Simulation summary

| Compound | Symmetry | Theory | Remark | ω_max(Γ) [cm^-1] |
|---|---|---|---|---|
| HfNiSi2 | Pmn21 | SevenNet-0 (machine-learned potential) | without LO-TO splitting | 380 |
| Pd4NiCuGa2 | P4/mmm | PBEsol | without LO-TO splitting | 240 |
| Pd2AuCuSn4 | P-3m1 | MACE-MPA-0 (machine-learned potential) | without LO-TO splitting | 197 |
| VMnIrRh | Pmmm | PBEsol | doubtful; without LO-TO splitting | 246 |
| GeNiSi | Pnma | PET-OMat-S (machine-learned potential) | without LO-TO splitting | 334 |
| Al2B2N3As | R3m | PET-OMAD-S (machine-learned potential) | without LO-TO splitting | 1055 |
| PtCuO2 | P2/m | SevenNet-0 (machine-learned potential) | without LO-TO splitting | 553 |
| TaW2Ru | Fm-3m | PET-MAD-S 1.6 (machine-learned potential) | without LO-TO splitting | 203 |
| Lu2TaN3O | Immm | PBEsol | without LO-TO splitting | 811 |
| SrRu2Se6 | P-31m | PBEsol | without LO-TO splitting | 232 |
| Ta2W4C3N3 | P3m1 | HSE06 | without LO-TO splitting | 771 |
| Ti4FeRh | P4/mmm | PET-OMat-S (machine-learned potential) | without LO-TO splitting | 348 |